Simulation summary

According to HSEsol+SOC, TaGe2 (space group Fddd) has a calculated band gap of 0.0 eV. As measured, TaGe2 (C40, P6222) has a band gap of 0 eV (a metal, no gap). According to HSE06+D3(BJ), BiSb<sub>3</sub>Se<sub>2</sub>Te<sub>4</sub> (space group R3m) has a calculated band gap of 0.4 eV.